(10-1)-oriented GaIn2BiS6 surface (P21/m), terminated by S (out of InS), with In (out of InS) and S beneath, from the bulk band edges | DFT-HSE06 | ionization energy 6.8 eV
(010)-oriented NiV2O10P2 surface (P21/c), P-terminated, with NiO4 beneath, from the bulk band edges | r²SCAN+U | ionization energy 6.5 eV
(010)-oriented Ag2GeS3 surface (Cc), Ag-terminated, with S beneath, from the bulk band edges | DFT-r2SCAN | ionization energy 5.7 eV
(010)-oriented AsPO5 surface (P212121), O-terminated, with O and As beneath, from the bulk band edges | DFT-HSE06 | ionization energy 11.1 eV
neodymium oxyhydride (NdHO) (P4/nmm), (100) surface plane, HO-terminated, with 2 Nd beneath, from the bulk band edges | DFT-HSE06 (remark: 4f levels left out) | ionization energy 4.7 eV
(10-10)-oriented ordered CdTe0.5Se0.5 surface (P3m1), CdTe-terminated, with CdSe beneath, from the bulk band edges | DFT-HSE06 | ionization energy 5.8 eV
(001)-oriented Rb2UO2Cl4·2H2O surface (P-1), OH-terminated, with ClH beneath, from the bulk band edges | DFT-r2SCAN | ionization energy 7.7 eV
CaGe2O5 (P-1), (100) surface, ending in O over Ca, from the bulk band edges | DFT-HSE06 | ionization energy 8.6 eV
(101)-oriented ZnCdMg2S4 surface (I-42m), terminated by a half layer of Mg, with S beneath, from the bulk band edges | DFT-r2SCAN | ionization energy 6.2 eV
(001)-oriented Bi2Ag4O5 surface (Pnna), Bi2O2-terminated, with Ag (out of AgO), O (out of AgO) and 2 O beneath, from the bulk band edges | DFT-r2SCAN | ionization energy 4.6 eV
(311)-oriented spinel tricobalt tetrasulfide surface, terminated by 2 S (out of 3 S), with S beneath, from the bulk band edges | DFT-r2SCAN | ionization energy 5.6 eV
La2NiRuO6 (P21/c), (001) surface, ending in La2O2 over 2 O, from the bulk band edges | DFT-HSE06 | ionization energy 3.3 eV
Y3CuSiS7 (P63), (11-20) surface, ending in Y (out of YS) over Y, S (out of YS) and S, from the bulk band edges | DFT-r2SCAN | ionization energy 4.3 eV
(211)-oriented Cu2LuO4 surface (I41/a), O-terminated, with Cu beneath, from the bulk band edges | DFT-HSE06 | ionization energy 6.2 eV
(031)-oriented Fe2SrOS2 surface (Pmmn), terminated by a half layer of O, with 2 S beneath, from the bulk band edges | DFT-r2SCAN | ionization energy 4.5 eV
(101)-oriented L-Ta3LiO8 surface, terminated by 8 O, with LiTa3 beneath, from the bulk band edges | DFT-r2SCAN | ionization energy 9.1 eV